Simulation summary

* bct tin (I4/mmm): r2SCAN density of states within about 0.2 eV of the Fermi level 0.518 states/eV per atom, mean Fermi velocity 16.01 10⁵ m/s
* TaW (Cmmm): r2SCAN density of states within about 0.2 eV of the Fermi level 0.724 states/eV per atom, mean Fermi velocity 6.567 10⁵ m/s
* tetragonal Ti2GaAl (P4/mmm), +4.5% uniaxial strain along [110]: LDA density of states within about 0.2 eV of the Fermi level 0.866 states/eV per atom, mean Fermi velocity 3.378 10⁵ m/s
* γ-TiCu (P4/nmm), +0.75% biaxial strain in the (001) plane: LDA density of states within about 0.2 eV of the Fermi level 0.612 states/eV per atom, mean Fermi velocity 3.867 10⁵ m/s, energy relative to the unstrained cell 0.932 meV/atom, mean in-plane stress, positive in tension 1.484 GPa
* L11 NiCu: PBEsol (remark: doubtful) density of states within about 0.2 eV of the Fermi level 0.846 states/eV per atom, spin polarisation near the Fermi level -25.72 %
* monoclinic Zr4PtZn (C2/m), +2% biaxial strain in the (001) plane, other dimensions held: PW91 density of states within about 0.2 eV of the Fermi level 0.751 states/eV per atom, energy relative to the unstrained cell 14.01 meV/atom, mean in-plane stress, positive in tension 5.178 GPa
* tetragonal CoNiC2 (P4/mmm): PBEsol density of states within about 0.2 eV of the Fermi level 0.689 states/eV per atom, mean Fermi velocity 4.084 10⁵ m/s, spin polarisation near the Fermi level -23.66 %, largest spin moment on one atom 0.739 μB
* Mn2FeNi3 (Pmmm), +6.75% shear strain between [010] and [100]: PBEsol (remark: doubtful) density of states within about 0.2 eV of the Fermi level 0.990 states/eV per atom
* Heusler MnFe2Al (Fm-3m), on the lattice of MnFe2Si: r2SCAN (remark: doubtful) density of states within about 0.2 eV of the Fermi level 1.132 states/eV per atom, spin polarisation near the Fermi level -8.19 %
* hexagonal boron phosphide (P-6m2), started as WC type: GFN1-xTB (tight binding) density of states within about 0.2 eV of the Fermi level 0.418 states/eV per atom, mean Fermi velocity 10.34 10⁵ m/s, energy relative to the wurtzite structure 1141 meV/atom
* Ga (Cmce), +1% uniaxial strain along [010]: PBE density of states within about 0.2 eV of the Fermi level 0.211 states/eV per atom, mean Fermi velocity 7.975 10⁵ m/s
* tetragonal TiLi (P4/nmm): PBE density of states within about 0.2 eV of the Fermi level 0.869 states/eV per atom
* cubic WNbCo4 (F-43m): PBEsol density of states within about 0.2 eV of the Fermi level 1.684 states/eV per atom, spin polarisation near the Fermi level -7.49 %, largest spin moment on one atom 0.196 μB
* MoHfCN (P4/mmm): MS2 density of states within about 0.2 eV of the Fermi level 0.606 states/eV per atom, mean Fermi velocity 5.162 10⁵ m/s
* gallium arsenide, 2D form: PBEsol (remark: doubtful) density of states within about 0.2 eV of the Fermi level 0.113 states/eV per atom
* FeTaP2I2 (P-6m2), +0.8% biaxial strain in the (0001) plane: PBE+D3(BJ) density of states within about 0.2 eV of the Fermi level 0.639 states/eV per atom, spin polarisation near the Fermi level -37.52 %, largest spin moment on one atom 1.356 μB, mean in-plane stress, positive in tension 1.202 GPa